When tetragonal BaBi2Cu2 (space group No. 129) is calculated with r2SCAN+rVV10, the interband ε2 at 3 eV is 14 and the interband ε2 at 5 eV is 7.5.

When trigonal AcAs2O6Tl3 (space group No. 164) is calculated with r²SCAN, the effective mass of holes in the a–b plane is 2.6 mₑ and the effective mass of holes in the c direction is 0.59 mₑ.

When CrAu6Al2 (space group Fmmm) is calculated with r²SCAN, the nearest-neighbour bond length d(Au–Al) is 2.66 angstrom and the nearest-neighbour bond length d(Cr–Au) is 2.75 angstrom.

We ran r²SCAN on scheelite-type KO4Ru and found that its B/G is 2.11, its longitudinal elastic wave velocity (vl) is 3.52 km s⁻¹, its sound velocity vT (shear mode) is 1.90 km s⁻¹, its average speed of sound is 2.12 km s⁻¹, its Debye characteristic temperature is 246 K and its minimum lattice thermal conductivity κ_min is 0.62 W/(m K).

We ran r²SCAN on hexagonal Mg5Zn3 (space group No. 193) and found that its lightness (L*) is 95, its CIE a* is 0.00, its CIE b* is 0.00 and its CIELAB chroma C* is 0.00.

When TiNiRhGa (space group F-43m) is calculated with r²SCAN, the average atomic basin volume of titanium from Bader analysis is 9.3 Å^3, the average atomic basin volume of nickel from Bader analysis is 13.2 Å^3, the average atomic basin volume of rhodium from Bader analysis is 18.4 Å^3 and the average atomic basin volume of gallium from Bader analysis is 12.7 Å^3.

We ran r²SCAN on trigonal AgCaGa2Zn2 (space group No. 164) and found that its Vzz(Zn) is 2.68 ×10²¹ V/m², its ηQ(Zn) is 0.00, its magnitude of the Zn quadrupole coupling constant is 7.89 MHz, its highest zero-field quadrupole resonance frequency of the Zn nuclei is 2.37 MHz, its Vzz(Ga) is 4.98 ×10²¹ V/m² and its ηQ(Ga) is 0.00.

We ran r²SCAN on tetragonal AlCu2PdSe4 (space group No. 121) and found that its dip position in the reflection spectrum is 530 nm and its R at the reflectance dip is 6 %.